a single Zr adatom at an A step (with a square microfacet) of Ir(111) by transition-state theory on r²SCAN+rVV10 (remark: this method missed its lab check on barriers) → hopping rate per path for step descent at 25 °C 0.038 s⁻¹, hopping rate per path for step descent at 100 °C 23 s⁻¹, hopping rate per path for step descent at 250 °C 33000 s⁻¹, hopping rate per path for step descent at 400 °C 1.9e+06 s⁻¹